Computed values

HSE06 predicts that Mg2Zn3SeS4 [I-4m2] has a theoretical band gap of 3.47 eV.

HSE06 gives wurtz-stannite Cu2HgSiS4 a theoretical band gap of 1.68 eV.

DD-r²SCANH predicts that ordered Na0.5Li0.5N3 [P-1] has a theoretical band gap of 7.34 eV.

HSE06 predicts that In2ZrSi3O9 [P63/m] has a theoretical band gap of 3.58 eV.

HSE06 gives Cs2TeSe2 [Immm] a theoretical band gap of 1.18 eV.

HSE06 gives NaAgO2 [C2/m] a theoretical band gap of 2.38 eV.

HSE06 predicts that Ra3SnSeS3 [R3m] has a theoretical band gap of 2.21 eV.

r2SCAN predicts that TaCdPbBi [P4/nmm] has a theoretical band gap of 0.00 eV.